First-principles data

* Al₂NP (P3m1, No. 156), at p = 15 GPa: HSEsol calculated energy gap 0.20 eV
* InBN₂ (P3m1, No. 156): DFT (PBEsol) (remark: doubtful) average electronic part of the relative permittivity 7.931
* ZrGe3O8 (C222), -2% biaxial strain in the (100) plane: PET-OMat-S (machine-learned potential) total energy per atom referenced to zero strain 6.852 meV atom⁻¹, average in-plane stress (tensile positive) -4.713 GPa
* ordered YIn₀.₅Ga₂.₅ (I4/mmm, No. 139), in the Y₂Al₅In lattice: DFT (PBE) bulk modulus 68 GPa
* HfTi₃Se₅O₃ (Pmm2, No. 25): DFT (PBEsol) longest Hf–X distance (X = first-shell neighbor) 2.027 angstrom
* SmMn₅Ga₇ (Imm2, No. 44): DFT (PBE) lattice constant a 5.174 angstrom, b 8.704 angstrom, c 8.774 angstrom
* ordered Cd₀.₅Hg₀.₅Te (P3m1, No. 156): DFT (PBEsol) (remark: without LO-TO splitting) top zone-centre optical mode 143 1/cm
* GeC5Si2 (Cm), -2% uniaxial strain along [100]: r2SCAN meta-GGA lattice constant a 9.667 angstrom, b 2.992 angstrom, c 5.237 angstrom, density ρ 4.193 g/cc, average distance from each atom to its closest neighbor 1.735 angstrom, minimum first-shell coordination distance d_min of C 1.557 angstrom
* Li₂AgAl (Fm3̄m, No. 225): PET-OMat-S (machine-learned potential) enthalpy of formation -0.17 eV per atom
* HfV (P-6m2): LAK density of states within about 0.2 eV of the Fermi energy 0.791 states/eV per atom, ⟨vF⟩ 2.880 10⁵ m/s, electron spin polarization in an energy window around EF 30.35 %, largest on-site spin moment 1.489 μB
* MgZn₅Se₆ (R3, No. 146): MACE-MPA-0 (machine-learned potential) softest optical mode frequency at q = 0 (negative if unstable) 52.06 1/cm
* LaYSc₂O₆ (P4/mmm, No. 123): RPBE conduction-band effective mass 0.66 m_e